Simulation summary

When one impact of a neutral 25 eV F atom on bare Si(100)-p(2×2) surface with asymmetric dimers (incident along the normal, aimed at a point 0.1 Å from the highest Si atom, on a line that passes 0.10 Å from Si at the top and 1.82 Å from Si 1.4 Å below the top, slab at 0 K, at the moment of the greatest force on the projectile) is calculated with r2SCAN molecular dynamics (remark: the pseudopotentials make the closest collision's repulsion too low; one trajectory, not a mean), the separation between the projectile and its nearest Si neighbour is 1.03 angstrom and the kinetic energy carried by the projectile is 2.53 eV.
We ran harmonic transition-state theory on RPBE//rev-vdW-DF2 on the reaction chd* → cyclo[CH2CHCHCHCHCH]* + H* on Ru(0001) precovered with 1.9 chd per nm² (1.59 nm² cell, chd: 1,3-cyclohexadiene) (remark: may be too fast, as any rise to the separated fragments isn't counted; the reactant is unbound in this method, so this means little) and found that its log₁₀ of the forward rate constant k$_f$ (s⁻¹) at 200 °C is 12.4, its log₁₀ of the forward rate constant k$_f$ (s⁻¹) at 300 °C is 12.5 and its log₁₀ of the forward rate constant k$_f$ (s⁻¹) at 400 °C is 12.6.
We ran HSE06 on r2SCAN geometries on an O atom (bonded to 3 In and 1 Zn; 2.83 Å from the defect) at an O vacancy (charge 0; the missing O was bonded to 3 In; nearest metals In at 1.7 Å, In at 1.8 Å, In at 2.1 Å, In at 3.5 Å and In at 3.8 Å) in amorphous In-Zn oxide (In:Zn = 5:1) (remark: such values missed their lab check; a learned potential made the glass; it may ionize in a larger cell) and found that its C_Q(¹⁷O) is -3.43 MHz.
We ran r2SCAN+rVV10 on the reaction Hf* + 4 F* + 4 Hacac(g) → Hf vacancy + Hf(acac)4(g) + 4 HF(g) at a top Hf atom (originally bonded to 6 F) on a-HfOF$_2$ (1.39 nm² cell) (remark: this method missed its lab check on which materials etch; one site of one small amorphous model) and found that its overall reaction energy per removed atom is 2.91 eV.